Compound  Space group  Case  Method  Result
Li2MnFeO4  #119  uniaxial [110] strain of +2%  GGA-PBE  lattice constant a 4.115 Å; lattice constant c 8.558 Å; density 4.324 g/cm³; mean distance to the nearest neighbour 2.011 Å; shortest distance from Li to its first shell of neighbours 2.059 Å; longest distance from Li to its first shell of neighbours 2.219 Å
InSc2AlN4  #115  -  GGA-PBEsol  lattice constant a 3.396 Å; lattice constant c 9.379 Å; density 4.418 g/cm³; mean distance to the nearest neighbour 2.039 Å; shortest distance from In to its first shell of neighbours 2.152 Å; longest distance from In to its first shell of neighbours 2.152 Å